r2SCAN shifted to the HSE06 gap run on GaGe2NaO6 pyroxene finished: refractive index at long wavelengths = 1.76, electronic permittivity = 3.10, refractive index at 589 nm = 1.78, birefringence at long wavelengths = 0.030, birefringence at 589 nm = 0.031, Abbe number = 48
DFT (r2SCAN) run on Ce3In3NiPt2 (P-62m) finished: electrons per atom (filled shells, Ce 5d) = 2.2, band centre from the Fermi level (filled shells, Ce 5d) = -2.54 eV, electrons per atom (filled shells, Ce 4f) = 1.2, band centre from the Fermi level (filled shells, Ce 4f) = -0.27 eV, electrons per atom (filled shells, Ni 3d) = 8.9, band centre from the Fermi level (filled shells, Ni 3d) = -1.60 eV
DFT (r2SCAN) run on BiIn2LiO6 (R3) finished: electron mass (in the ab plane) = 0.27 m_e, electron mass (along c) = 0.28 m_e
r2SCAN+rVV10 run on As3Ge3Rb (Pnma) finished: energy above hull = 0.0 meV/atom, cohesive energy = 3.43 eV/atom, density = 4.80 g/cm³